Relaxed structures from a DFT study of OH adsorbed on Ir(211) precovered with 12.8 F per nm²

They can include metastable forms and reference structures, such as a clean host or a free molecule. Learned potentials proposed many of the starting structures, and made any amorphous part.

A slab (F14HIr72O), relaxed in rev-vdW-DF2 with the first 36 atoms held:
88
Lattice="10.5678 0 0 -2.1136 10.3543 0 0 0 22.5" pbc="T T F"
Ir 9.511 0.863 6
Ir 7.397 2.589 6
Ir 5.284 4.314 6
Ir 3.17 6.04 6
Ir 1.057 7.766 6
Ir -1.057 9.492 6
Ir 3.523 0 6.788
Ir 1.409 1.726 6.788
Ir -0.705 3.451 6.788
Ir 7.75 5.177 6.788
Ir 5.636 6.903 6.788
Ir 3.523 8.629 6.788
Ir 5.988 0.863 7.575
Ir 3.875 2.589 7.575
Ir 1.761 4.314 7.575
Ir -0.352 6.04 7.575
Ir 8.102 7.766 7.575
Ir 5.988 9.492 7.575
Ir 0 0 8.363
Ir 8.454 1.726 8.363
Ir 6.341 3.451 8.363
Ir 4.227 5.177 8.363
Ir 2.114 6.903 8.363
Ir 0 8.629 8.363
Ir 2.466 0.863 9.151
Ir 0.352 2.589 9.151
Ir 8.806 4.314 9.151
Ir 6.693 6.04 9.151
Ir 4.579 7.766 9.151
Ir 2.466 9.492 9.151
Ir 7.045 0 9.938
Ir 4.932 1.726 9.938
Ir 2.818 3.451 9.938
Ir 0.705 5.177 9.938
Ir -1.409 6.903 9.938
Ir 7.045 8.629 9.938
Ir 9.485 0.86 10.702
Ir 7.375 2.568 10.737
Ir 5.268 4.288 10.733
Ir 3.169 6.011 10.715
Ir 1.054 7.753 10.671
Ir -1.066 9.487 10.678
Ir 1.393 1.711 11.499
Ir 9.856 3.433 11.514
Ir 7.746 5.175 11.504
Ir 5.624 6.897 11.51
Ir 3.5 8.604 11.508
Ir 1.397 10.331 11.5
Ir 3.869 2.559 12.345
Ir -0.335 6.038 12.288
Ir 8.104 7.79 12.326
Ir 5.965 9.497 12.305
Ir 5.964 0.863 12.379
Ir 1.777 4.303 12.373
Ir 10.55 0.004 13.006
Ir 2.096 6.886 13.022
Ir -0.007 8.611 12.979
Ir 8.489 1.769 13.056
Ir 6.401 3.522 13.065
Ir 4.273 5.227 13.058
Ir 2.421 0.796 13.801
Ir 0.372 2.564 13.803
Ir 8.851 4.374 13.786
Ir 6.726 6.095 13.794
Ir 4.567 7.782 13.799
Ir 2.423 9.439 13.806
Ir 4.773 1.568 14.646
Ir 2.758 3.293 14.628
Ir 0.701 5.285 14.599
Ir -1.282 7.017 14.585
Ir 7.078 8.739 14.593
Ir 4.857 10.217 14.625
F 8.198 1.48 15.108
F 6.095 3.143 15.086
F 4.069 4.852 15.097
F 1.88 0.157 15.622
F 4.209 7.335 15.632
F 1.951 8.861 15.593
F 0.031 2.159 15.653
F 8.58 4.044 15.655
F 6.524 5.829 15.686
O 8.713 8.55 15.784
H -1.209 9.352 15.75
F 1.721 4.385 16.127
F 5.835 0.638 16.197
F -0.289 6.204 16.22
F 6.026 9.329 16.242
F 3.659 2.357 16.265

A slab (F14HIr72O), relaxed in rev-vdW-DF2 with the first 36 atoms held:
88
Lattice="10.5678 0 0 -2.1136 10.3543 0 0 0 22.5" pbc="T T F"
Ir 9.511 0.863 6
Ir 7.397 2.589 6
Ir 5.284 4.314 6
Ir 3.17 6.04 6
Ir 1.057 7.766 6
Ir -1.057 9.492 6
Ir 3.523 0 6.788
Ir 1.409 1.726 6.788
Ir -0.705 3.451 6.788
Ir 7.75 5.177 6.788
Ir 5.636 6.903 6.788
Ir 3.523 8.629 6.788
Ir 5.988 0.863 7.575
Ir 3.875 2.589 7.575
Ir 1.761 4.314 7.575
Ir -0.352 6.04 7.575
Ir 8.102 7.766 7.575
Ir 5.988 9.492 7.575
Ir 0 0 8.363
Ir 8.454 1.726 8.363
Ir 6.341 3.451 8.363
Ir 4.227 5.177 8.363
Ir 2.114 6.903 8.363
Ir 0 8.629 8.363
Ir 2.466 0.863 9.151
Ir 0.352 2.589 9.151
Ir 8.806 4.314 9.151
Ir 6.693 6.04 9.151
Ir 4.579 7.766 9.151
Ir 2.466 9.492 9.151
Ir 7.045 0 9.938
Ir 4.932 1.726 9.938
Ir 2.818 3.451 9.938
Ir 0.705 5.177 9.938
Ir -1.409 6.903 9.938
Ir 7.045 8.629 9.938
Ir 9.489 0.842 10.737
Ir 7.385 2.564 10.737
Ir 5.284 4.288 10.706
Ir 3.165 6.026 10.686
Ir 1.046 7.759 10.676
Ir -1.083 9.488 10.713
Ir 1.403 1.715 11.513
Ir -0.703 3.445 11.507
Ir 7.731 5.169 11.511
Ir 5.619 6.883 11.504
Ir 3.503 8.605 11.504
Ir 1.395 10.327 11.503
Ir 5.992 0.839 12.35
Ir 3.883 2.567 12.31
Ir 1.782 4.321 12.343
Ir -0.358 6.055 12.295
Ir 8.095 7.773 12.34
Ir 5.969 9.488 12.35
Ir 4.227 5.157 13.03
Ir 2.099 6.886 12.998
Ir -0.013 8.62 13.023
Ir 0.04 0.052 13.063
Ir 8.509 1.796 13.069
Ir 6.383 3.498 13.06
Ir 2.491 0.843 13.797
Ir 0.407 2.643 13.803
Ir 8.845 4.367 13.786
Ir 6.665 6.057 13.8
Ir 4.524 7.706 13.8
Ir 2.43 9.434 13.802
Ir 4.85 1.614 14.594
Ir 2.94 3.458 14.586
Ir 0.737 5.336 14.574
Ir -1.343 6.962 14.58
Ir 6.918 8.531 14.642
Ir 4.806 10.169 14.671
F 8.214 1.419 15.098
F 6.159 3.149 15.113
F 8.168 10.142 15.109
F 2.133 0.411 15.636
F 1.965 8.874 15.597
F 0.18 2.381 15.691
F 8.595 4.051 15.662
F 6.344 5.641 15.654
F 4.13 7.207 15.672
F 2.243 4.89 15.927
F 5.783 0.672 16.214
F 3.705 2.611 16.246
F -0.179 6.204 16.199
F 8.166 7.714 16.163
O 5.742 9.163 16.213
H 5.134 8.394 16.427

A slab (F14Ir72), relaxed in rev-vdW-DF2 with the first 36 atoms held:
86
Lattice="10.5678 0 0 -2.1136 10.3543 0 0 0 22.5" pbc="T T F"
Ir 9.511 0.863 6
Ir 7.397 2.589 6
Ir 5.284 4.314 6
Ir 3.17 6.04 6
Ir 1.057 7.766 6
Ir -1.057 9.492 6
Ir 3.523 0 6.788
Ir 1.409 1.726 6.788
Ir -0.705 3.451 6.788
Ir 7.75 5.177 6.788
Ir 5.636 6.903 6.788
Ir 3.523 8.629 6.788
Ir 5.988 0.863 7.575
Ir 3.875 2.589 7.575
Ir 1.761 4.314 7.575
Ir -0.352 6.04 7.575
Ir 8.102 7.766 7.575
Ir 5.988 9.492 7.575
Ir 0 0 8.363
Ir 8.454 1.726 8.363
Ir 6.341 3.451 8.363
Ir 4.227 5.177 8.363
Ir 2.114 6.903 8.363
Ir 0 8.629 8.363
Ir 2.466 0.863 9.151
Ir 0.352 2.589 9.151
Ir 8.806 4.314 9.151
Ir 6.693 6.04 9.151
Ir 4.579 7.766 9.151
Ir 2.466 9.492 9.151
Ir 7.045 0 9.938
Ir 4.932 1.726 9.938
Ir 2.818 3.451 9.938
Ir 0.705 5.177 9.938
Ir -1.409 6.903 9.938
Ir 7.045 8.629 9.938
Ir 9.488 0.853 10.71
Ir 7.385 2.57 10.735
Ir 5.271 4.293 10.738
Ir 3.171 6.015 10.714
Ir 1.052 7.757 10.681
Ir -1.067 9.485 10.679
Ir 1.392 1.701 11.508
Ir 9.856 3.42 11.514
Ir 7.748 5.17 11.504
Ir 5.624 6.897 11.512
Ir 3.502 8.61 11.505
Ir 1.384 10.327 11.506
Ir 5.94 0.867 12.313
Ir 1.772 4.298 12.347
Ir -0.322 6.024 12.284
Ir 8.097 7.777 12.295
Ir 5.967 9.486 12.322
Ir 3.866 2.572 12.357
Ir 2.11 6.889 13.03
Ir -0.024 8.606 13.001
Ir 8.433 10.338 13.038
Ir 8.483 1.76 13.081
Ir 6.398 3.521 13.066
Ir 4.275 5.228 13.064
Ir 2.427 0.802 13.81
Ir 0.37 2.561 13.806
Ir 8.856 4.353 13.791
Ir 6.748 6.121 13.797
Ir 4.571 7.799 13.813
Ir 2.433 9.449 13.805
Ir -1.356 7.003 14.532
Ir 4.799 1.56 14.639
Ir 2.733 3.325 14.632
Ir 0.743 5.264 14.589
Ir 7.135 8.709 14.574
Ir 4.846 10.273 14.567
F 6.109 3.137 15.092
F 4.054 4.879 15.108
F 8.24 1.413 15.167
F 1.962 0.238 15.596
F 1.982 8.871 15.59
F 0.034 2.165 15.653
F 8.614 4.059 15.671
F 6.521 5.793 15.676
F 4.264 7.405 15.67
F -0.216 6.434 16.131
F 5.889 0.563 16.208
F 3.689 2.387 16.234
F 1.654 4.361 16.183
F 7.171 8.922 16.452
